Task: estimate the r²SCAN ΔSCF on r²SCAN+rVV10 geometries result for a C atom (in C2H6Ga; bonded to 3 H and Ga; one of 2 alike) of the adsorbed product of the step N-H* + GaMe3 → N-GaMe2* + CH4 on NH-terminated TiN(111) (1 ML of NH on the sites of the next N layer) (coverage 1.08 × 10¹⁴ cm⁻²) (remark: not checked against measurements; an idealized termination; the product may have lower forms; the hole is probably overscreened in this small cell).
Answer: C 1s CLS (ref.: C bonded to 3 H and Ga in GaMe3 gas, WF of adsorbate-free surface added) -2.67 eV and final-state (screening) part of the C 1s shift (relative to C bonded to 3 H and Ga in gaseous GaMe3, after adding the adsorbate-free surface's work function) -1.70 eV

Q: What does harmonic transition-state theory on optB88-vdW//rev-vdW-DF2 give for the reaction Ni(iPr-dad)2* → Ni(iPr-dad)* + iPr-dad* on Ni/Si-terminated NiSi(111) precovered with 3.9 Cl per nm² (1.54 nm² cell, iPr-dad: 1,4-diisopropyl-1,4-diazabutadiene) (remark: the same calculation in rev-vdW-DF2 missed its lab check on clean surfaces' barriers; the search may have missed a lower arrangement of the layer; may be too fast, as any rise to the separated fragments isn't counted)?
A: The log10(reaction probability per collision from the gas) at 300 °C, site blocking by the layer ignored is -5.1.

Q: What does r2SCAN meta-GGA give for the (01-12) surface of WC (P-6m2) (WC-type structure, 16.1 Å slab, with a stepped cut in a cell of 5.79 × 5.82 Å, on one of the slab's two faces, for the C atom 0.49 Å below the outermost atom) (remark: r2SCAN probably overstates the clean faces' magnetism)?
A: The partial charge from Bader analysis is -1.52 e and the shortest carbon-tungsten distance is 2.151 Å.

Task: estimate the GGA-PBEsol result for the band of the O-H stretch of weakly hydrogen-bonded OH bonded to Si (the lower in wavenumber of 2 such; 2 modes per cell) at the reacting site before the step O-H* + SiMe2(NMe2)2 → O-SiMe2(NMe2)* + HNMe2 on α-cristobalite SiO2(101) slab bearing 4.9 single silanols (≡Si-OH) per square nanometer of surface (lateral cell size 1.6 nm²) (remark: not checked against measurements).
Answer: per-cell infrared absorption intensity for light polarized normal to the surface 28 km/mol

Q: What does r2SCAN meta-GGA give for wurtzite AlN with Mg on 12.5% of the cation sites and W on 4.17% of the cation sites (stress-free, one quasi-random Al40Mg6W2N48 cell, lowest unconstrained path found for polarization reversal in 48 formula units) (remark: not checked against measurements)?
A: The ferroelectric switching barrier is 70.1 meV per formula unit.

Task: estimate the RPBE result for ordered Mg-for-Ga substitution (1 per 8 Ga sites) in GaN (#186) (hexagonal wurtzite, P3m1-symmetric Ga7MgN8 simulation cell with no net charge).
Answer: average lattice parameter a referred to the host unit cell 3.262 Å and mean c lattice constant per host cell 5.314 Å

Task: estimate the harmonic transition-state theory on RPBE//rev-vdW-DF2 result for the surface reaction H2(ad) → 2 H(ad) on Mo(110) with coadsorbed PF3 (3.6 nm⁻²) (simulation cell of 1.12 nm² in the surface plane).
Answer: lg(k_rev/s⁻¹) at 300 °C, site-normalised, unit coverages 4.8

Task: estimate the r²SCAN molecular dynamics result for the recoil ejection of HfF from the surface of OH-covered amorphous HfO2 (6.7 nm⁻²) whose OH was then replaced by F at 6.7 nm⁻² (collective outward surface-normal recoil of 25.7 eV on HfF with its co-shared ligands, 4 Hf-O, 2 Hf-F and 1 F-Hf substrate bonds, Hf 3.49 Å below the highest atom, 1.19 nm² cell, 0 K, one trajectory, ejecta = kicked atoms and ligands that came along, less those that separated) (remark: a learned potential made the glass).
Answer: Δz of the departing fragment at 98.5 fs 3.52 Å, Δz of the departing fragment at 118.93 fs 4.02 Å, Δz of the departing fragment at 139.96 fs 4.52 Å, Δz of the departing fragment at 161.51 fs 5.02 Å, Δz of the departing fragment at 185.34 fs 5.55 Å and Δz of the departing fragment at 208.08 fs 6.00 Å